We ran ωB97X-D3(BJ) on the gas-phase oxidative addition WCp2 + PH3 → WH(PH2)Cp2 and found that its net charge on the W atom in reactant 1 by Hirshfeld partitioning is 0.20 e, its reacting P-H bond distance in reactant 2 is 1.42 Å, its P-H Mayer BO (reacting bond, reactant 2) is 0.98 and its Hirshfeld charge on P in the second reactant is 0.02 e.